Calculated properties

Compound	Space group	System	Functional	Remark	Result
monoclinic Ga₂O₃	-	vacancy-H pair (V_O–Hᵢ), on the O site with 3 Ga neighbours at a mean 1.91 Å, net spin 1 μB at charge +2 and 0 μB at charge +1, in a metastable form at charge +1	HSE06 + one-dimensional multiphonon theory	one charge is never the lowest (negative U); the pair isn't bound at some charges; such values missed their lab check badly, and real capture can be far faster	direct MPE electron capture cross section at 300 K (initial charge +2) 4.5e-14 cm²; direct MPE electron capture cross section at 150 K (initial charge +2) 3.1e-14 cm²; electron capture coefficient C_n at 300 K by direct multiphonon capture, initial charge state +2 1e-06 cm³/s; local Arrhenius activation energy of the electron-capture cross-section σ_n at about 300 K, trap charge +2 before capture 0.03 eV
Si	-	Ge-N pair (Ge_Si–Nᵢ), net spin 1 μB at charge 0 and 0 μB at charge -1, in a metastable form at charge -1	HISS + one-dimensional multiphonon theory with HSE06 coupling	such values missed their lab check badly, and real capture can be far faster	direct MPE electron capture cross section at 300 K (initial charge 0) 1.1e-14 cm²
monoclinic HfO₂	#14	Sn-H pair (Sn_Hf–Hᵢ), net spin 1 μB at charge 0 and 0 μB at charge -1, in a metastable form at charge 0	HISS + one-dimensional multiphonon theory with HSE06 coupling	one charge is never the lowest (negative U); it has rearranged away from the named sites; one vibration describes it poorly; such values missed their lab check badly, and real capture can be far faster	direct MPE electron capture cross section at 300 K (initial charge 0) 2.1e-18 cm²
InGaZnO₄	#10	vacancy-H pair (V_In–Hᵢ), with its cations ordered, on the In site with 6 O neighbours at a mean 2.19 Å, net spin 1 μB at charge +1 and 0 μB at charge 0	HSE06 + one-dimensional multiphonon theory	one charge is never the lowest (negative U); near or past the s-wave limit, so it only shows fast capture; such values missed their lab check badly, and real capture can be far faster	hole trapping cross-section at 300 K, direct multiphonon mechanism, trap charge 0 before capture 4.2e-14 cm²; hole trapping cross-section at 150 K, direct multiphonon mechanism, trap charge 0 before capture 6.9e-14 cm²; hole trapping cross-section at 450 K, direct multiphonon mechanism, trap charge 0 before capture 3e-14 cm²; hole trapping coefficient at 300 K via direct multiphonon emission, trap charge state 0 prior to capture 3.4e-07 cm³/s; E_a of the hole-capture cross-section σ_p(T) around 300 K (initial charge state q = 0) -0.02 eV